Simulation summary

| Formula | Symmetry | Case | Functional | Result |
|---|---|---|---|---|
| Ga2AlSbAs2 | C222 | - | r2SCAN+SOC | V/N 20.3 A^3/atom |
| In2Al5As4Bi3 | R3m | -0.8% strain applied along the [1-100] axis | DFT-PBEsol | ΔE vs. the undeformed cell 0.402 meV atom⁻¹; uniaxial tensile stress (negative in compression) -0.573 GPa |
| Hf2NbSe2Te4 | P3m1 | uniaxial ε_[11-20] = +1.5%, ε⊥ = 0 | rVV10 | density of electronic states g(E) within roughly 0.2 eV on either side of the Fermi level 0.430 states/eV per atom; ΔE vs. the undeformed cell 1.613 meV atom⁻¹; uniaxial tensile stress (negative in compression) 1.177 GPa |
| lithium orthoniobate | I4/mmm | +1.5% (110) biaxial strain | DFT-PBEsol | ΔE vs. the undeformed cell 2.813 meV atom⁻¹; average in-plane normal stress (+ tensile, − compressive) 3.323 GPa |